Within MS0, Ti4InN2S (space group P-6m2, no. 187) is found to have a mean density of states in a window of roughly ±0.2 eV centred on EF of 0.515 states/eV per atom. ordered In0.5Ga0.5 (space group Cmcm, no. 63) was studied in DFT-LDA, where its mean density of states in a window of roughly ±0.2 eV centred on EF equals 0.417 states/eV per atom and its avg. Fermi velocity vF equals 11.43 10⁵ m/s. Within r²SCAN, MgAgCu2 (space group P4/mmm, no. 123) (on the lattice of MgRhCu2) is found to have a mean density of states in a window of roughly ±0.2 eV centred on EF of 0.280 states/eV per atom, an avg. Fermi velocity vF of 10.52 10⁵ m/s, a Drude plasma energy ħω_p averaged over directions of 8.969 eV, an in-plane Drude plasma frequency of 9.000 eV, a ħω_p,c of 8.908 eV and a (ρλ)_avg over directions of 7.464 10⁻¹⁶ Ω m². Within r²SCAN, In7P2As3Sb2 (space group R3m, no. 160) (-1.5% uniaxial strain along [1-100]) is found to have a calculated Eg of 0.00 eV. Within GGA-PBEsol, KMg4Sb3 (space group R-3m, no. 166) is found to have a compression modulus of 29 GPa. Within GGA-PBEsol, BaZnO2 (space group R-3m, no. 166) (at 3 GPa) is found to have an a-axis length of 3.969 angstrom, a c of 18.11 angstrom, a ρ of 4.731 g cm⁻³, a mean nearest-neighbor separation of 1.961 angstrom, a shortest O nearest-neighbour distance of 1.740 angstrom and a maximum first-shell O–neighbour separation r_max of 1.740 angstrom. WAlO4 (space group C2/m) was studied in HSE, where its calculated Eg equals 2.34 eV. HgIn4Sb4S (space group R3m, no. 160) (+2% uniaxial strain along [1-100], other dimensions held) was studied in GGA-PBEsol, where its strain energy per atom equals 2.725 meV per atom and its tension-positive uniaxial stress equals 1.308 GPa. TaPtAl (space group F-43m, no. 216) was studied in GGA-PBEsol, where its electron band mass equals 0.14 m₀. Within PET-OMAD-S (machine-learned potential), MgGePN (space group I212121, no. 24) is found to have a compression modulus of 89 GPa. tetragonal Ru2Ge3 was studied in PET-MAD-S 1.6 (machine-learned potential), where its min. optical phonon freq. at Γ (imag. as negative) equals 21.54 cm⁻¹. Within SCAN, Lu2C3N6 (space group C2/m, no. 12) is found to have a calculated Eg of 2.74 eV.